Calculated properties

We ran PBEsol+DMFT on PdF4 (palladium tetrafluoride) [#43] and found that its long-time d-shell moment in the paramagnet (maximum over sites) is 0.036 μ_B and its max. d-shell μ_inst is 1.039 μ_B.
When CMgTiZr2 [#123] is calculated with PBEsol+DMFT, the long-time d-shell moment in the paramagnet (maximum over sites) is 0.192 μ_B, the max. d-shell μ_inst is 1.610 μ_B and the quasiparticle mass enhancement is 1.107.
We ran PBEsol+DMFT on CoIr3Ni [#8] and found that its long-time d-shell moment in the paramagnet (maximum over sites) is 0.542 μ_B, its max. d-shell μ_inst is 1.574 μ_B and its quasiparticle mass enhancement is 1.429.
We ran PBEsol+DMFT on MoVS4 [P-6m2] and found that its long-time d-shell moment in the paramagnet (maximum over sites) is 0.482 μ_B, its max. d-shell μ_inst is 1.803 μ_B and its quasiparticle mass enhancement is 1.519.
We ran PBEsol+DMFT on PdPtSTe3 [#8] and found that its long-time d-shell moment in the paramagnet (maximum over sites) is 0.056 μ_B, its max. d-shell μ_inst is 0.886 μ_B and its quasiparticle mass enhancement is 1.022.
When Ge2PdPt7 [#8] is calculated with PBEsol+DMFT, the long-time d-shell moment in the paramagnet (maximum over sites) is 0.030 μ_B, the max. d-shell μ_inst is 0.726 μ_B and the quasiparticle mass enhancement is 1.005.
We ran PBEsol+DMFT on AlCTi3 [#221] and found that its long-time d-shell moment in the paramagnet (maximum over sites) is 0.130 μ_B, its max. d-shell μ_inst is 1.602 μ_B and its quasiparticle mass enhancement is 1.187.
When ordered Zr0.25Ti0.75Te2 [#166] (-0.5% uniaxial deformation along [1-100]) is calculated with PBEsol+DMFT, the long-time d-shell moment in the paramagnet (maximum over sites) is 0.127 μ_B, the max. d-shell μ_inst is 1.535 μ_B and the quasiparticle mass enhancement is 1.132.
When CrNa2S4Ti [#10] (at the lattice parameters of Na2TiCrSe4) is calculated with PBEsol+DMFT, the long-time d-shell moment in the paramagnet (maximum over sites) is 3.434 μ_B and the max. d-shell μ_inst is 3.614 μ_B.
We ran PBEsol+DMFT on Cs2F6MoNa [#225] and found that its long-time d-shell moment in the paramagnet (maximum over sites) is 2.864 μ_B and its max. d-shell μ_inst is 2.958 μ_B.
We ran PBEsol+DMFT on MgTiZn [#129] (at the lattice parameters of MgHfZn) and found that its long-time d-shell moment in the paramagnet (maximum over sites) is 0.284 μ_B, its max. d-shell μ_inst is 1.740 μ_B and its quasiparticle mass enhancement is 1.239.
We ran PBEsol+DMFT on AlHf4Ru [#97] and found that its long-time d-shell moment in the paramagnet (maximum over sites) is 0.055 μ_B, its max. d-shell μ_inst is 1.478 μ_B and its quasiparticle mass enhancement is 1.020.
We ran PBEsol+DMFT on C4CrNb3 [#221] and found that its long-time d-shell moment in the paramagnet (maximum over sites) is 1.720 μ_B and its max. d-shell μ_inst is 2.479 μ_B.
When F2NbS2 [#2] (at a pressure of 2 GPa) is calculated with PBEsol+DMFT, the long-time d-shell moment in the paramagnet (maximum over sites) is 0.000 μ_B and the max. d-shell μ_inst is 1.462 μ_B.
We ran PBEsol+DMFT on Hf3Nb2Sc [#189] and found that its long-time d-shell moment in the paramagnet (maximum over sites) is 0.207 μ_B, its max. d-shell μ_inst is 1.796 μ_B and its quasiparticle mass enhancement is 1.082.
We ran PBEsol+DMFT on infinite-layer CaCuO2 ((110) in-plane biaxial strain of -0.8%) and found that its long-time d-shell moment in the paramagnet (maximum over sites) is 0.234 μ_B, its max. d-shell μ_inst is 0.791 μ_B and its quasiparticle mass enhancement is 2.069.
We ran PBEsol+DMFT on YNiP [P63/mmc] and found that its long-time d-shell moment in the paramagnet (maximum over sites) is 0.034 μ_B, its max. d-shell μ_inst is 0.979 μ_B and its quasiparticle mass enhancement is 1.077.
When Ag4S3TeTi [#8] is calculated with PBEsol+DMFT, the long-time d-shell moment in the paramagnet (maximum over sites) is 0.037 μ_B and the max. d-shell μ_inst is 1.522 μ_B.
When O6Pd3Zn [#65] is calculated with PBEsol+DMFT, the long-time d-shell moment in the paramagnet (maximum over sites) is 0.035 μ_B and the max. d-shell μ_inst is 1.123 μ_B.
When beta-molybdenum digermanide [#139] is calculated with PBEsol+DMFT, the long-time d-shell moment in the paramagnet (maximum over sites) is 0.089 μ_B, the max. d-shell μ_inst is 1.710 μ_B and the quasiparticle mass enhancement is 1.068.
We ran PBEsol+DMFT on NbMoAs2 [Imm2] and found that its long-time d-shell moment in the paramagnet (maximum over sites) is 0.107 μ_B, its max. d-shell μ_inst is 1.758 μ_B and its quasiparticle mass enhancement is 1.106.
We ran PBEsol+DMFT on cubic niobium carbide (+1.5% uniaxial deformation along [111]) and found that its long-time d-shell moment in the paramagnet (maximum over sites) is 0.000 μ_B, its max. d-shell μ_inst is 1.653 μ_B and its quasiparticle mass enhancement is 1.058.
We ran PBEsol+DMFT on AuNiSn4 [#123] and found that its long-time d-shell moment in the paramagnet (maximum over sites) is 0.045 μ_B, its max. d-shell μ_inst is 0.953 μ_B and its quasiparticle mass enhancement is 1.074.
We ran PBEsol+DMFT on CoNi3 [#12] and found that its long-time d-shell moment in the paramagnet (maximum over sites) is 0.950 μ_B, its max. d-shell μ_inst is 1.660 μ_B and its quasiparticle mass enhancement is 2.265.